First-principles data

amorphous InGaZnO_x (In/Ga/Zn molar ratio 1/2/1), O atom (of those within 4 Å) whose 1s level changes most at an O vacancy (charge 0) | DFT-r2SCAN (remark: such values missed their lab check; a learned potential made the glass; some sites include a lasting rearrangement of the glass) | size of the quadrupole coupling C_Q of ¹⁷O (mean over 32 sites) 4.92 MHz | size of the quadrupole coupling C_Q of ¹⁷O (lowest of 32 sites) 1.77 MHz | size of the quadrupole coupling C_Q of ¹⁷O (highest of 32 sites) 7.43 MHz | scatter (1σ) of the size of the quadrupole coupling C_Q of ¹⁷O (over 32 sites) 1.35 MHz | size of the quadrupole coupling C_Q of ¹⁷O (mean over the 7 sites where it's bonded to 2 Ga and 1 Zn) 5.44 MHz | size of the quadrupole coupling C_Q of ¹⁷O (mean over the 3 sites where it's bonded to 2 In and 1 Ga) 5.04 MHz